BEEF-vdW run on Ba4Se2IBr [P2/m, no. 10], tellurium-for-selenium substitution (site 2 of 2), 1 in 8 finished: near-Fermi-level density of states (DOS, window half-width ≈ 0.4 eV) = 0.485 states/eV per atom
HSE06 run on Sc4MoAl3 [I4/mmm, no. 139], titanium-for-scandium substitution, 12.5% Ti (remark: doubtful: the average over energy may be far from the value at the Fermi level itself, and can even change the other way) finished: near-Fermi-level density of states (DOS, window half-width ≈ 0.4 eV) = 0.332 states/eV per atom
HSE06 run on Sc2Zr2BiAs [I4mm, no. 107], neutral zirconium-on-bismuth antisite, 30-atom cell finished: near-Fermi-level density of states (DOS, window half-width ≈ 0.4 eV) = 0.692 states/eV per atom
PBEsol run on CsCl-type IrAl, lead-for-aluminum substitution, 3.12% Pb finished: near-Fermi-level density of states (DOS, window half-width ≈ 0.4 eV) = 0.426 states/eV per atom
rMS-RPBEl run on V2WSi2 [P4/mbm, no. 127], arsenic-for-silicon substitution, 1 in 12 finished: near-Fermi-level density of states (DOS, window half-width ≈ 0.4 eV) = 0.734 states/eV per atom
PBEsol run on Ba2Ti6O13 [C2/m, no. 12], yttrium-for-titanium substitution (site 3 of 3), 1 in 12 finished: near-Fermi-level density of states (DOS, window half-width ≈ 0.4 eV) = 0.293 states/eV per atom
r²SCAN+D3(BJ) run on Sc2AgGa2 [P4/mbm, no. 127], neutral scandium vacancy, 30-atom cell finished: near-Fermi-level density of states (DOS, window half-width ≈ 0.4 eV) = 0.618 states/eV per atom
BEEF-vdW run on YIr3 [C2/m, no. 12] finished: near-Fermi-level density of states (DOS, window half-width ≈ 0.4 eV) = 0.897 states/eV per atom
r²SCAN-L run on BaIr2 [P4332, no. 212] finished: near-Fermi-level density of states (DOS, window half-width ≈ 0.4 eV) = 0.627 states/eV per atom
LDA run on D019 Fe3Ge, lead-for-germanium substitution, 25% Pb finished: near-Fermi-level density of states (DOS, window half-width ≈ 0.4 eV) = 0.763 states/eV per atom, spin polarization P close to the Fermi level = -30.14 %, net μ_spin per cell = 26.4 Bohr magnetons, highest spin magnetic moment among all atomic sites = 2.295 Bohr magnetons
HISS+SOC run on Ta4Nb2C3 [P31m, no. 157] finished: near-Fermi-level density of states (DOS, window half-width ≈ 0.4 eV) = 0.171 states/eV per atom
HSE12s run on NbWS4 [P1, no. 1] finished: near-Fermi-level density of states (DOS, window half-width ≈ 0.4 eV) = 0.341 states/eV per atom